With PBEsol+DMFT, we obtain for Ta2Nb2CN (P3m1, No. 156) a theoretical electronic band gap of 0.00 eV.